Calculated properties

Formula, Symmetry, Theory, Result
Ga2MoO10Se2, Pnma, r2SCAN meta-GGA, hole mass (along b) 3.4 m_e; hole mass (along c) 4.8 m_e; hole mass (along a) 12 m_e
NiTlCs2OF5, I4mm, r²SCAN+U, hole mass (in the ab plane) 1.9 m_e
KSO2Cl, P21, r2SCAN meta-GGA, hole mass (at 15° from [101]) 5.5 m_e; hole mass (along b) 7.7 m_e; hole mass (at 13° from [10−1]) 13 m_e
BaRh2(P2O7)2, P-1, r2SCAN meta-GGA, hole mass (along b) 2.0 m_e; hole mass (at 8° from c) 8.6 m_e
Mo4Sr3BaO12, P4/nmm, r²SCAN+U, hole mass (in the ab plane) 1.0 m_e
C14H14CuN4O8, P-1, r²SCAN+rVV10, hole mass (at 11° from b) 5.0 m_e; hole mass (at 10° from c) 15 m_e
C6H18ClN3O7S, P31c, r²SCAN+rVV10, hole mass (in the ab plane) 15 m_e; hole mass (along c) 19 m_e
ZnK2P2O7, P42/mnm, r2SCAN meta-GGA, hole mass (in the ab plane) 3.8 m_e; hole mass (along c) 3.3 m_e
NbTlKCl6, P-31c, r²SCAN+rVV10, hole mass (in the ab plane) 4.5 m_e; hole mass (along c) 28 m_e
AgYSrTe3, Cmcm, r²SCAN+rVV10, hole mass (along c) 0.46 m_e; hole mass (along a) 0.48 m_e; hole mass (along b) 1.1 m_e
Ba2RbIO6, R-3, r2SCAN meta-GGA, hole mass (in the ab plane) 2.7 m_e; hole mass (along c) 3.5 m_e
PaLiI4, C2/m, r²SCAN+rVV10, hole mass (along b) 1.4 m_e